When cubic CsK2P (Fm-3m, No. 225) is calculated with PBEsol+D3(BJ)-ATM, the elastic constant C44 is 15.71 GPa, the Poisson's ratio (Hill average) is 0.256, the longitudinal speed of sound in a polycrystal is 3.345 km/s, the transverse speed of sound in a polycrystal is 1.915 km/s and the elastic Debye temperature is 203.6 K.

When Hf2PdCu (P4/mmm) is calculated with PET-OMAD-S (machine-learned potential), the elastic constant C44 is 53.30 GPa, the Poisson's ratio (Hill average) is 0.404, the longitudinal speed of sound in a polycrystal is 3.713 km/s, the transverse speed of sound in a polycrystal is 1.489 km/s and the elastic Debye temperature is 195.3 K.

When tetragonal FrCs4HBr4 (I4/m, No. 87) is calculated with PBEsol, the elastic constant C44 is 3.19 GPa, the highest zone-centre vibration of the computed cell is 399.5 cm⁻¹, the Poisson's ratio (Hill average) is 0.278, the longitudinal speed of sound in a polycrystal is 2.148 km/s, the transverse speed of sound in a polycrystal is 1.192 km/s and the elastic Debye temperature is 111.5 K.

When tetragonal KCsMg2As2 (P4mm, No. 99) is calculated with PET-OMAD-S (machine-learned potential), the elastic constant C44 is 9.63 GPa, the Poisson's ratio (Hill average) is 0.218, the longitudinal speed of sound in a polycrystal is 3.364 km/s, the transverse speed of sound in a polycrystal is 2.020 km/s and the elastic Debye temperature is 217.4 K.

We ran SevenNet-l3i5+D3(BJ) (machine-learned potential) on rhombohedral Tl2Ga2Se3Te (R3m, No. 160) and found that its elastic constant C44 is 4.15 GPa and its Poisson's ratio (Hill average) is 0.344.

When rhombohedral GaIn6Sb2As5 (R3m, No. 160) is calculated with PET-OMat-S (machine-learned potential), the elastic constant C44 is 19.81 GPa, the Poisson's ratio (Hill average) is 0.292, the Vickers hardness (empirical estimate) is 3.261 GPa, the longitudinal speed of sound in a polycrystal is 3.722 km/s, the transverse speed of sound in a polycrystal is 2.018 km/s and the elastic Debye temperature is 213.9 K.

When hexagonal YCuP (P-6m2, No. 187) is calculated with SevenNet-0 (machine-learned potential), the elastic constant C44 is 22.83 GPa, the Poisson's ratio (Hill average) is 0.331, the longitudinal speed of sound in a polycrystal is 4.548 km/s, the transverse speed of sound in a polycrystal is 2.287 km/s and the elastic Debye temperature is 292.5 K.

When rhombohedral Mg5SSeTe3 (R3m, No. 160) is calculated with MACE-MPA-0 (machine-learned potential), the elastic constant C44 is 11.55 GPa, the Poisson's ratio (Hill average) is 0.350, the longitudinal speed of sound in a polycrystal is 4.338 km/s, the transverse speed of sound in a polycrystal is 2.086 km/s and the elastic Debye temperature is 223.3 K.

We ran PBEsol on In5NP2As2 (R3m) and found that its elastic constant C44 is 24.95 GPa, its Poisson's ratio (Hill average) is 0.319, its Vickers hardness (empirical estimate) is 4.134 GPa, its longitudinal speed of sound in a polycrystal is 4.346 km/s, its transverse speed of sound in a polycrystal is 2.241 km/s and its elastic Debye temperature is 257.7 K.

When Zr2ZnN (R-3m) is calculated with PET-MAD-S 1.6 (machine-learned potential), the elastic constant C44 is 87.25 GPa, the Poisson's ratio (Hill average) is 0.217, the longitudinal speed of sound in a polycrystal is 5.668 km/s, the transverse speed of sound in a polycrystal is 3.406 km/s and the elastic Debye temperature is 444.3 K.

We ran EAM (force field) on tetragonal Pd2FeAu (P4/mmm, No. 123) and found that its elastic constant C44 is 70.56 GPa, its Poisson's ratio (Hill average) is 0.382, its longitudinal speed of sound in a polycrystal is 4.180 km/s, its transverse speed of sound in a polycrystal is 1.827 km/s and its elastic Debye temperature is 251.9 K.

When Ba2ScO3F (P4/nmm) is calculated with SevenNet-l3i5 (machine-learned potential), the elastic constant C44 is 32.59 GPa, the Poisson's ratio (Hill average) is 0.280, the longitudinal speed of sound in a polycrystal is 4.971 km/s, the transverse speed of sound in a polycrystal is 2.746 km/s and the elastic Debye temperature is 351.4 K.